Cu2CdSiSe4 (I-42m, No. 121), Sb incorporated on the Se sublattice, 1 of 16 replaced by r2SCAN → substitution energy E_sub 1.74 eV
Al4Hf2ZrC6 (R-3m, No. 166), neutral H interstitial, cell size N_atoms = 52 by r2SCAN+SOC → DOS near EF (about ±0.4 eV) 0.084 states/eV per atom
H3OBr (R3m), sheet, 3 layers by HSEsol (remark: doubtful) → IP 8.45 eV
Ti3CrPt12 (P4/mmm), neutral Ti vacancy (site 1 of 2), 32-atom cell by PBEsol+DMFT → largest lasting magnetic moment of any d shell in the paramagnetic regime 4.072 μ_B, largest instantaneous d-electron local moment 4.200 μ_B
WV3SeTe7 (Cm, No. 8) by r2SCAN+rVV10 → DOS near EF (about ±0.4 eV) 0.274 states/eV per atom, spin polarisation of the electronic states near the Fermi level 32.24 %, maximum site-projected spin moment 1.257 μ_B
BaScAuSe3 (P2_1/m, No. 11) by r2SCAN → directionally averaged hole effective mass (harmonic mean) 0.390 m₀
Mg8Ga(001) surface (I4/mmm, No. 139), 4.4 Å thick by r2SCAN → surface formation energy 0.78 J m⁻²
MgZnSnO4 (Imma, No. 74) by PBEsol → formation energy per atom -1.97 eV/atom
Ti3V2C5 (C2/m, No. 12) by WC → V/N 9.5 Å^3/atom
CdGeTeO6 (P312, No. 149) by HISS → electron effective mass m* 0.32 m₀
BaH2TeO2F4 (Pmn21), (100) surface, 4.1 Å film by rMS-RPBEl → E_vac − E_CBM 1.26 eV
Mg3Y4Bi (R-3m, No. 166) by r2SCAN → V/N 27.5 Å^3/atom
Hg2ZnSe3 (P3m1), neutral Se vacancy (next to 3 Hg and 1 Zn), 24-atom cell by MN12-SX → computed largest Eg near the Fermi energy 0.681 eV, computed ε(lowest unoccupied) − ε(highest occupied) 0.681 eV
MgCdHgTe3 (P-4m2, No. 115), vanadium incorporated on the Cd sublattice, 1 of 4 replaced by r2SCAN → net μ_spin per cell 2.999 μ_B, maximum site-projected spin moment 2.554 μ_B
NaSr3RuO6 (R-3c, No. 167), neutral Cu interstitial, 44-atom cell, chemical potentials of the pure elements by HSE06 (remark: not the ground state; doubtful: it includes the strain energy of another functional's geometry) → formation energy E_f 2.66 eV
CaLa3Te4 (Cmmm), neutral Ca interstitial, 32-atom cell by HSE06 → DOS near EF (about ±0.4 eV) 0.455 states/eV per atom
Hf3Fe8Ga (Cm, No. 8), neutral Hf-site vacancy (next to 12 Fe, 3 Ga and 1 Hf), 36-atom cell, chemical potentials of the pure elements by r2SCAN (remark: doubtful) → formation energy E_f 3.75 eV
KNaLiLaI6 (R3, No. 146) by BLYP+D3(BJ) → V/N 38.0 Å^3/atom
Fe6PtNi5 (Cmmm), neutral Fe vacancy (next to 4 Fe, 6 Ni and 2 Pt), 36-atom cell, from the pure elements by HSE06 (remark: doubtful: it includes the strain energy of another functional's geometry) → formation energy E_f 1.21 eV
Mg2VBr6 (C2/m, No. 12), ultrathin sheet, thickness 1 layer by TASK → maximum site-projected spin moment 2.787 μ_B
Cs2KNiF6(110) surface (Fm-3m, No. 225), 12.5 Å thick by PBEsol → magnetic moment per atom 0.10 μ_B/atom
Ta6Ru5Rh, (100)-oriented film, ~12 Å thick ({110} of the parent tetragonal lattice) by HSE03 → workfunction 4.53 eV
Sc3Ir3Ge2Si (P31m), neutral Ge vacancy, 27-atom cell by PBEsol → DOS near EF (about ±0.4 eV) 0.473 states/eV per atom
Mo2Rh3Co3 (P-6m2, No. 187), neutral Co-on-Mo antisite defect (site 2 of 2), cell size N_atoms = 24 by r2SCAN+rVV10 → DOS near EF (about ±0.4 eV) 0.699 states/eV per atom, spin polarisation of the electronic states near the Fermi level -19.73 %, net μ_spin per cell 13.81 μ_B, maximum site-projected spin moment 2.138 μ_B
SnBiAs3S7 (Cm) by LC-ωPBE (remark: doubtful: the k-mesh, or the interpolation on it, may be too coarse) → computed bandgap energy 5.65 eV
Ca3Bi3As2PS3 (Cm, No. 8) by r2SCAN → V/N 25.6 Å^3/atom
Pb3Sn3S2Se4 (P-3m1) by HISS → computed bandgap energy 0.28 eV
Sr2CuO2Br(11-20) surface (R-3m, No. 166), 6.0 Å thick by HSE06 → IP 4.24 eV
WFe2Ni (P4/mmm, No. 123) by r2SCAN → a-axis lattice constant 3.600 angstrom, lattice parameter c 3.660 angstrom
MgTe (R-3m, No. 166), neutral F interstitial, supercell size: 28 atoms, chemical potential limit: Mg-rich by r2SCAN+D3(BJ) → formation energy E_f -3.04 eV
K2SrSnBr6 (R3, No. 146) by r2SCAN → a-axis lattice constant 8.034 angstrom, lattice parameter c 20.37 angstrom
Bi2Sb2S3Te3, neutral Te-site vacancy (6-fold site) in a sheet, cell size N_atoms = 20 by optB86b-vdW → IP 4.84 eV